DFT results

* AlSbO4 (Cmmm): DFT-HSE06 computed bandgap 3.82 eV
* hexagonal Bi2ZnZr6 (P-62m): DFT-r2SCAN formation energy -0.41 eV atom⁻¹
* tetragonal Rh2YSi2 (I4/mmm): DFT-r2SCAN B0 165 GPa
* NiV2O6 (P-1): r2SCAN+DMFT at 600 K magnetic-ion share of the DMFT DOS at the gap edge where that share is smaller (0 if gapless or if a wide band sets the gap) 3 %